Calculated properties

LaHg (space group Cmcm) was studied in r2SCAN, where its theoretical band gap equals 0.0 eV.

Within r2SCAN+rVV10, Y2Te2S (space group R-3m, #166) is found to have a volume of 30 Å³/atom.

SrIBr (space group Pnma, #62) was studied in r2SCAN, where its density equals 4.81 g/cm³, its energy above competing phases equals -8 meV/atom and its cohesive energy equals 3.66 eV/atom.

Within r2SCAN, LuOBr (space group P4/nmm, #129) is found to have an energy of formation of -3.1 eV/atom.